Simulation summary

amorphous In-Zn oxide (In:Zn = 1:1), In atom (bonded to 4 O; to 5 O without the defect; 3.81 Å from the defect) at an O vacancy (charge +2; the missing O was bonded to 3 In and 1 Zn; nearest metals In at 2.0 Å, Zn at 2.2 Å, In at 2.4 Å, In at 2.5 Å and In at 3.5 Å)
functional: HSE06 on r²SCAN geometries
remark: such values missed their lab check, which had only other elements; a learned potential made the glass
C_Q(¹¹⁵In): -350 MHz

amorphous oxide of In and Ga in the atomic ratio 2:1, In atom (bonded to 5 O and 1 H; to 6 O without the defect; 2.20 Å from the defect) at an O vacancy holding one H (charge -1; as H on metal; the missing O was bonded to 1 In and 2 Ga; nearest metals Ga at 1.8 Å, Ga at 2.0 Å, In at 2.4 Å, Ga at 2.8 Å and In at 3.1 Å)
functional: HSE06 on r²SCAN geometries
remark: such values missed their lab check, which had only other elements; a learned potential made the glass; it may ionize in a larger cell; metals trap two of the electrons, and in HSE06 such forms are almost never as stable as charge +1
C_Q(¹¹⁵In): 148 MHz

amorphous In-Zn oxide (In:Zn = 2:1), In atom (bonded to 6 O; 2.88 Å from the defect) at interstitial H (charge -1; as a hydroxyl; nearest metals Zn at 2.4 Å, In at 2.6 Å, In at 2.7 Å, Zn at 2.8 Å and In at 2.9 Å)
functional: LAK on r²SCAN geometries
remark: such values missed their lab check, which had only other elements; a learned potential made the glass; it may ionize in a larger cell; metals trap two of the electrons, and in HSE06 such forms are almost never as stable as charge +1; includes a lasting rearrangement of the glass
C_Q(¹¹⁵In): 287 MHz

InGaZnO$_{4}$ (amorphous), In atom (bonded to 6 O; 3.83 Å from the defect) at an O vacancy with one H 2.3 Å away (charge +1; as H on metal; the missing O was bonded to 1 In, 1 Ga and 2 Zn; the metals nearest to the vacant site are Ga at 2.0 Å, Zn at 2.2 Å, Zn at 2.4 Å, In at 3.0 Å and Ga at 3.1 Å)
functional: HSE06 on r²SCAN geometries
remark: such values missed their lab check, which had only other elements; a learned potential made the glass
C_Q(¹¹⁵In): 169 MHz